Computed values

Al₃InN₂P₂ [P3m1, #156], (112̄0) face, 5.3 Å film / DFT-PBEsol / electron affinity χ 4.3 eV
BaAgAsTe3 [P21/m], (110) surface, 7.8 Å film / DFT-PBEsol / electron affinity χ 3.4 eV
YHOSe [P21/m], (010) surface, 17.8 Å film / TASK / electron affinity χ 1.2 eV
dirubidium chromium tetrachloride [I4/mmm, #139], (100) face, 7.4 Å film / DFT-r2SCAN / electron affinity χ 3.5 eV
Sr2ZnPAs, (100) film, about 14 Å thick (on the ordered crystal's own axes) / EV93 / electron affinity χ 2.0 eV
AlCdAgTe₃ [Cm, #8], (010) face, 11.1 Å film / vdW-DF2 / electron affinity χ 4.2 eV
SnCu₂Tl₂Se₄ [Fmm2, #42], (110) face, 8.0 Å film / HISS / electron affinity χ 4.4 eV
BiLi₂CsBr₆ [R3̄, #148], (112̄0) face, 10.4 Å film / DFT (LDA) / electron affinity χ 4.1 eV
LaBaNO [R3m, #160], (112̄0) face, 5.7 Å film / HISS / electron affinity χ 1.1 eV
GaInS₂ [C2/c, #15], (010) face, 11.9 Å film / r²SCAN+SOC / electron affinity χ 5.3 eV
BiMgRb [P4/nmm, #129], (100) face, 12.4 Å film / DFT-HSE06 / electron affinity χ 2.8 eV
HfGeO4 [I41/a], (101) surface, 4.4 Å film / DFT-HSE06 / electron affinity χ 2.9 eV